First-principles data

[r2SCAN shifted to the HSE06 gap] SrLaAuS3 (Cmcm): index of refraction along a at a wavelength of 589 nm = 2.75, refractive index for 589 nm light polarised parallel to the b-axis = 2.67, real part of the refractive index for E ∥ c at 589 nm = 2.71